r2SCAN meta-GGA gives ZnGaAl4 in P21/m a NN Al–Al separation of 2.79 angstrom, a minimum Zn–Al interatomic distance of 2.79 angstrom and a minimum Ga–Al interatomic distance of 2.81 angstrom.
r2SCAN meta-GGA predicts that YAl2Si2 in P-3m1 has a minimum Al–Si interatomic distance of 2.50 angstrom and a minimum Y–Si interatomic distance of 2.97 angstrom.
r²SCAN+rVV10 predicts that Sr3In2P4 in C2/c has a minimum In–P interatomic distance of 2.54 angstrom and a minimum Sr–P interatomic distance of 2.97 angstrom.
r²SCAN+U+rVV10 gives NiMn2O6 in P-31m a minimum Ni–O interatomic distance of 1.87 angstrom and a minimum Mn–O interatomic distance of 1.90 angstrom.